r2SCAN predicts that Ba2LaAg5S6 [C2/m] has a CBM effective mass of 0.72 m0.
r2SCAN predicts that ZrPt2Zn2 [I4/mmm] has a density of states at the Fermi energy of 0.41 per eV per atom.
r²SCAN with spin–orbit coupling predicts that PF5 [P63/mmc] has a VB spin splitting of 0.00 meV, a k-linear spin-splitting coefficient of the valence band of 0.00 eV Å, a SOC-induced conduction-band spin splitting of 0.00 meV and a linear spin-splitting coefficient of the conduction band of 0.00 eV Å.
HSE06 predicts that Ba3MnPu2O9 [P-3m1] has a computed VBM–CBM gap of 1.7 eV.
HSE06 gives C12H14N2O3S [P-1] a computed VBM–CBM gap of 3.3 eV.
r²SCAN shifted to the HSE06 gap gives CuMg2O3 [C2/m] a refractive index extrapolated to infinite wavelength of 1.99, an ε∞ of 3.97, an index of refraction n for 589 nm light of 2.08, a static electronic birefringence of 0.524, a birefringence value (Δn) at λ = 589 nm of 0.677 and a constringence of 13.
HSE06 gives Mg14ZnMnO16 [P4/mmm] a size of the largest magnetic moment inside any manganese atomic sphere of 4.16 μB.
r2SCAN predicts that Zr3Pd4Zn2 [C2/m] has a dNN(Pd–Zn) of 2.55 Å and a dNN(Zr–Pd) of 2.74 Å.
r²SCAN+rVV10 gives Ba2LaAl2As4 [C2/m] a density of states at the Fermi energy of 0.42 per eV per atom.
r2SCAN gives HoCu4Al8 [I4/mmm] a (ρλ)_max (worst transport axis) of 18.2 ×10⁻¹⁶ Ω m².
r2SCAN predicts that Hf6NiAl2 [P-62m] has a spectral reflectance R(λ) at 450 nm of 52 %, a spectral reflectance R(λ) at 550 nm of 53 %, a spectral reflectance R(λ) at 633 nm of 52 % and a spectral reflectance R(λ) at 650 nm of 52 %.
r²SCAN+rVV10 gives La6Sb3Se2S [C2/m] a density of states at the Fermi energy of 0.43 per eV per atom.